Simulation summary

Compound & Symmetry & System & Method & Result \\
\hline
AlB₅N₅As & No. 187 & - & r²SCAN+rVV10 & CBM effective mass 0.09 mₑ \\
Sc₂CrAuC & No. 65 & 120° spin spiral & PBEsol & a-axis length 6.353 Å; unit-cell edge length b 6.325 Å; cell parameter along the c axis 3.809 Å; mass density 7.614 g/cm^3; mean distance to the closest neighbouring atom 2.246 Å \\